First-principles data

| compound | system | functional | remark | transition-state energy relative to the adsorbed state [eV] | TS energy vs. separated reactants [eV] | barrier for the back reaction of the adsorbed products [eV] |
|---|---|---|---|---|---|---|
| α-cristobalite SiO2(101) with 4.9 single silanols per nm² | reaction O-MoCl4* + HCOOH → O-MoCl3(O2CH)* + HCl (co-reactant's ligand exchange; following O-H* + MoCl5 → O-MoCl4* + HCl; the grafted Mo is bonded to one O of the surface), 1.63 nm² cell | r2SCAN+rVV10 | this method missed its lab check on barriers; a lower path may exist | 0.89 | -0.06 | 0.18 |